PET-OMat-S (machine-learned potential) predicts that hexagonal ScLuZr$_{6}$ (P$\bar{6}$m2, hexagonal) has a G$_{H}$ of 44.98 GPa, a polycrystalline Young's modulus (Hill) of 113.3 GPa, an elastic constant C$_{11}$ of 141.7 GPa, an elastic constant C$_{12}$ of 38.95 GPa, an elastic constant C$_{13}$ of 47.74 GPa and an elastic constant C$_{33}$ of 153.8 GPa.